DFT results

## Ba6BiSb2P (P21/c)
r2SCAN+rVV10 results
quadrupole coupling size (Sb): 91.7 MHz
highest NQR line (Sb): 25.8 MHz
field gradient Vzz (P): 1.86 ×10²¹ V/m²
field gradient's asymmetry (P): 0.46

## Ac2P3N7 (C2/c, No. 15)
r2SCAN results
nearest neighbours (P–N): 1.57 Å
nearest neighbours (Ac–N): 2.55 Å

## SrCa2B18 (P4/mmm, No. 123)
r2SCAN results
field gradient Vzz (Sr): 0.04 ×10²¹ V/m²
field gradient's asymmetry (Sr): 0.00
quadrupole coupling size (Sr): 0.313 MHz
highest NQR line (Sr): 0.052 MHz
field gradient Vzz (Ca): -0.01 ×10²¹ V/m²

## YNiPb (Pnma)
r2SCAN results
elastic constant (C11): 144 GPa
elastic constant (C12): 43.1 GPa
elastic constant (C13): 54.5 GPa
elastic constant (C22): 147 GPa
elastic constant (C23): 100 GPa
elastic constant (C33): 144 GPa

## CaCuAlSi2 (I-4m2, No. 119)
r2SCAN results
interband ε2 (0.5 eV): 18
interband ε2 (0.75 eV): 12
interband ε2 (1 eV): 13
interband ε2 (1.25 eV): 12
interband ε2 (1.5 eV): 12
interband ε2 (2 eV): 18

## Fe2AlSi (Pm-3m)
r2SCAN results
mean spins with what they induce (Fe): 0.19 μB

## CaLaCo4P4 (P4/mmm, No. 123)
r2SCAN results
shear modulus: 72.0 GPa
Young's modulus: 176 GPa
Poisson ratio: 0.22
density: 5.96 g/cm³
hydrostatic bulk modulus: 99.5 GPa
universal anisotropy index: 1.2

## Mg8PdSn2 (Immm, No. 71)
r2SCAN results
states at the Fermi level: 0.29 per eV per atom